crystal, system, theory, remark, result
surface reaction CCO_ads → C2_ads + O_ads on Ru(0001) with 13.8 × 10¹⁴ cm⁻² of preadsorbed O, slab cell with a surface area of 1.02 nm², rev-vdW-DF2, this method missed its lab check on clean surfaces' barriers, "activation barrier from the adsorbed reactant 4.44 eV; reverse activation barrier from the separately adsorbed products 0.76 eV; energy of the transition state less that on the clean surface, both relative to the gas 4.20 eV"
the reaction TiCpCl2* → TiCl2* + (Cp)* on Si-terminated C49-TiSi2(021) (axes a < c < b), -, optB88-vdW//rev-vdW-DF2, the same calculation in rev-vdW-DF2 missed its lab check; the surface itself rearranges; a much lower path may exist; DFT didn't follow the whole path, activation barrier from the adsorbed reactant 1.87 eV